Calculations on CrHf4N3 (P63/mmc, hexagonal) with PBEsol+DMFT yield a largest lasting magnetic moment of any d shell in the paramagnetic regime of 3.244 μ_B and an instantaneous d-shell moment (maximum over sites) of 3.596 μ_B.

With PBEsol+DMFT, we obtain for a (100)-oriented slab of Sn2InPdBa (thickness: approx. 10 Å, indexing: ordered cell, substitution: Ga for outermost In) a largest lasting magnetic moment of any d shell in the paramagnetic regime of 0.013 μ_B, an instantaneous d-shell moment (maximum over sites) of 0.647 μ_B and a mass enhancement m*/m of 1.002.

Calculations on Mn2ZrB2 (100) (I4/mmm, tetragonal) (slab thickness = 8.4 Å) with PBEsol+DMFT yield a largest lasting magnetic moment of any d shell in the paramagnetic regime of 3.381 μ_B and an instantaneous d-shell moment (maximum over sites) of 3.566 μ_B.

With PBEsol+DMFT, we obtain for the (10-10) surface of MgVN2 (R-3m) (5.0 Å film) a largest lasting magnetic moment of any d shell in the paramagnetic regime of 1.142 μ_B and an instantaneous d-shell moment (maximum over sites) of 1.871 μ_B.

Calculations on Ni2PdCo (P4/mmm, tetragonal) with PBEsol+DMFT yield a largest lasting magnetic moment of any d shell in the paramagnetic regime of 1.427 μ_B and an instantaneous d-shell moment (maximum over sites) of 1.813 μ_B.

With PBEsol+DMFT, we obtain for Co2Ru3Mo2 (P3m1, trigonal) a largest lasting magnetic moment of any d shell in the paramagnetic regime of 0.924 μ_B and an instantaneous d-shell moment (maximum over sites) of 1.768 μ_B.

Calculations on a neutral scandium vacancy defect in Ru2ScP2 (I4/mmm, tetragonal) (25-atom supercell) with PBEsol+DMFT yield a largest lasting magnetic moment of any d shell in the paramagnetic regime of 0.060 μ_B and an instantaneous d-shell moment (maximum over sites) of 1.437 μ_B.

Calculations on YCo2P2 (P-3m1) with PBEsol+DMFT yield a largest lasting magnetic moment of any d shell in the paramagnetic regime of 0.142 μ_B and an instantaneous d-shell moment (maximum over sites) of 1.407 μ_B.

With PBEsol+DMFT, we obtain for ordered Cr2In0.5Al0.5C (11-20) (P-6m2, hexagonal) (slab thickness = 4.3 Å) a largest lasting magnetic moment of any d shell in the paramagnetic regime of 1.875 μ_B and an instantaneous d-shell moment (maximum over sites) of 2.622 μ_B.

Calculations on NiPdCo3 (R3m, rhombohedral) with PBEsol+DMFT yield a largest lasting magnetic moment of any d shell in the paramagnetic regime of 1.109 μ_B, an instantaneous d-shell moment (maximum over sites) of 1.730 μ_B and a mass enhancement m*/m of 2.509.

Calculations on a rhenium-for-manganese substitution in Ni5PdFe4Mn2 (P2/m, monoclinic) (site fraction 1/4) with PBEsol+DMFT yield a largest lasting magnetic moment of any d shell in the paramagnetic regime of 3.393 μ_B and an instantaneous d-shell moment (maximum over sites) of 3.585 μ_B.

With PBEsol+DMFT, we obtain for HfNbPtS6 (P3m1) a largest lasting magnetic moment of any d shell in the paramagnetic regime of 0.224 μ_B and an instantaneous d-shell moment (maximum over sites) of 1.684 μ_B.

With PBEsol+DMFT, we obtain for a (11-20)-oriented slab of CrLiSe2 (thickness ≈ 7 Å, indexed as {110} in the underlying cubic cell, Na substituted for the outermost Li) a largest lasting magnetic moment of any d shell in the paramagnetic regime of 3.198 μ_B and an instantaneous d-shell moment (maximum over sites) of 3.443 μ_B.

Calculations on Au2Nb (P6/mmm, hexagonal) with PBEsol+DMFT yield a largest lasting magnetic moment of any d shell in the paramagnetic regime of 0.131 μ_B and an instantaneous d-shell moment (maximum over sites) of 1.775 μ_B.

With PBEsol+DMFT, we obtain for V2MoTe6 (C2/m) a largest lasting magnetic moment of any d shell in the paramagnetic regime of 0.298 μ_B, an instantaneous d-shell moment (maximum over sites) of 1.933 μ_B and a mass enhancement m*/m of 1.238.

With PBEsol+DMFT, we obtain for neutral interstitial hydrogen in NiMg5O6 (C2/m, monoclinic) (36-atom supercell) a largest lasting magnetic moment of any d shell in the paramagnetic regime of 1.889 μ_B and an instantaneous d-shell moment (maximum over sites) of 1.917 μ_B.

With PBEsol+DMFT, we obtain for a gallium-for-cobalt substitution in AlCu6Co (Pmmm, orthorhombic) (site fraction 1/4) a largest lasting magnetic moment of any d shell in the paramagnetic regime of 1.163 μ_B and an instantaneous d-shell moment (maximum over sites) of 1.655 μ_B.

Calculations on V3Ta2TiC3 (P3m1, trigonal) with PBEsol+DMFT yield a largest lasting magnetic moment of any d shell in the paramagnetic regime of 0.201 μ_B and an instantaneous d-shell moment (maximum over sites) of 1.809 μ_B.

With PBEsol+DMFT, we obtain for a tellurium-for-sulfur substitution (site 2 of 3) in wurtzite-stannite MnCu2SiS4 (site fraction 1/16) a largest lasting magnetic moment of any d shell in the paramagnetic regime of 4.779 μ_B and an instantaneous d-shell moment (maximum over sites) of 4.803 μ_B.

With PBEsol+DMFT, we obtain for Ni2HfAs2 (P-3m1, trigonal) a largest lasting magnetic moment of any d shell in the paramagnetic regime of 0.065 μ_B and an instantaneous d-shell moment (maximum over sites) of 0.992 μ_B.

Calculations on iron tetraboride (P63/mmc, hexagonal) with PBEsol+DMFT yield a largest lasting magnetic moment of any d shell in the paramagnetic regime of 0.353 μ_B and an instantaneous d-shell moment (maximum over sites) of 1.700 μ_B.

With PBEsol+DMFT, we obtain for Fe4P2O11 (P-1, triclinic) (remark: not the ground state) a largest lasting magnetic moment of any d shell in the paramagnetic regime of 4.742 μ_B and an instantaneous d-shell moment (maximum over sites) of 4.765 μ_B.

Calculations on MoCs2Cl4Br2 (I4/mmm, tetragonal) with PBEsol+DMFT yield a largest lasting magnetic moment of any d shell in the paramagnetic regime of 1.874 μ_B and an instantaneous d-shell moment (maximum over sites) of 2.278 μ_B.

Calculations on Re substituting for Ga in Heusler Co2MnGa (Fm-3m) (25% Re) with PBEsol+DMFT yield a largest lasting magnetic moment of any d shell in the paramagnetic regime of 3.513 μ_B and an instantaneous d-shell moment (maximum over sites) of 3.667 μ_B.